Computed values

Compound	Symmetry	Functional	Remark	Average DOS within approximately ±0.2 eV of the Fermi level [states/eV per atom]
CdSe	P3<sub>1</sub>21	DFT-LDA	doubtful	0.306
Ti<sub>3</sub>Zn<sub>2</sub>Al	Cmmm	HSE	-	0.685